Calculations on a Zn atom (bonded to 4 O; 3.00 Å from the defect) at an O vacancy (charge 0; the missing O was bonded to 2 Ga and 1 Zn; nearest metals Ga at 1.5 Å, Ga at 1.5 Å, Zn at 2.1 Å, Zn at 3.0 Å and Zn at 3.4 Å) in amorphous gallium-zinc oxide (1:5 Ga:Zn) with HSE06 on r2SCAN geometries (remark: such values missed their lab check; a learned potential made the glass) yield a ⁶⁷Zn NMR quadrupolar coupling parameter C_Q of 46.9 MHz.